NbCrIr6 intermetallic (space group #187) was studied in r2SCAN, where its mean Bader charge on niobium atoms equals 1.64 e, its mean Bader charge on chromium atoms equals 1.14 e and its mean Bader charge on iridium atoms equals -0.46 e.